Within r2SCAN on HSE06 geometries, a Ti–vacancy defect pair (Ti$_{Mg}$–V$_{Mg}$) in rock-salt magnesium oxide (charge +2, spin 1, about C2v symmetry, nucleus: Ti with 6 O at 1.88 to 2.10 Å, part of the defect, 4.58 Å from the atom with the most spin) (remark: not checked against measurements; HSE06, which gave the structure, may spread the hole too far) is found to have a nuclear quadrupole coupling constant C$_{Q}$ of ⁴⁷Ti of -14.1 MHz.
A substitutional Tc impurity at the Ti site in tetragonal strontium titanate in I4/mcm, no. 140 (charge 0, spin 3/2, about C1 symmetry, nucleus: Ti with 6 O at 1.88 to 2.05 Å, 3.9 Å from the atom with the most spin, mean of 3 alike) was studied in r2SCAN on HSE06 geometries (remark: not checked against measurements; some of the distortion may be the host's own), where its nuclear quadrupole coupling constant C$_{Q}$ of ⁴⁷Ti equals 3.11 MHz.
Within DD-PBE0 on HSE06 geometries, a Sc–Ti defect pair (Sc$_{Hf}$–Ti$_{Hf}$) in monoclinic hafnium oxide in P2$_{1}$/c, no. 14 (charge 0, spin 1/2, about C1 symmetry, nucleus: Ti with 7 O at 1.82 to 2.36 Å, part of the defect, 4.23 Å from the atom with the most spin) (remark: not checked against measurements; a lower, rearranged state exists) is found to have a nuclear quadrupole coupling constant C$_{Q}$ of ⁴⁷Ti of 18.2 MHz.
Within r2SCAN on HSE06 geometries, an Al–N defect pair (Al$_{Ti}$–N$_{O}$) in anatase titanium dioxide in I4$_{1}$/amd, no. 141 (charge +1, spin 1/2, about Cs symmetry, nucleus: Ti with 5 O at 1.87 to 2.02 Å and 1 N at 1.95 Å, 1.95 Å from the atom with the most spin) is found to have a nuclear quadrupole coupling constant C$_{Q}$ of ⁴⁷Ti of 30.9 MHz and a net spin within the atom's Voronoi cell of 0.011 electrons.
Within DFT-HSE06, a substitutional Ti impurity at the Hf site in tetragonal HfSiO$_{4}$ (hafnium silicate) in I4$_{1}$/amd, no. 141 (charge -2, spin 1, about Cs symmetry, nucleus: Ti with 8 O at 2.12 to 2.71 Å, part of the defect and with the most spin) (remark: not checked against measurements) is found to have a nuclear quadrupole coupling constant C$_{Q}$ of ⁴⁷Ti of -42.1 MHz and an EFG asymmetry (V$_{xx}$ − V$_{yy}$)/V$_{zz}$ of 0.86.
A Ti–C defect pair (Ti$_{Si}$–C$_{i}$) in 4H-silicon carbide in P6$_{3}$mc, no. 186 (4H polytype, charge +1, spin 1/2, on the quasi-cubic site of Si, about Cs symmetry, nucleus: Ti with 6 C at 1.98 to 2.59 Å, part of the defect, 2.31 Å from the atom with the most spin) was studied in PBEsol on HSE06 geometries (remark: not checked against measurements; this charge is never the stable one), where its nuclear quadrupole coupling constant C$_{Q}$ of ⁴⁷Ti equals 54.9 MHz.
A Hf–Ti defect pair (Hf$_{Al}$–Ti$_{Al}$) in 2H-aluminum nitride (charge 0, spin 1, about C1 symmetry, nucleus: Ti with 4 N at 1.99 to 2.11 Å, part of the defect and with the most spin) was studied in r2SCAN on HSE06 geometries (remark: not checked against measurements), where its nuclear quadrupole coupling constant C$_{Q}$ of ⁴⁷Ti equals -32.5 MHz.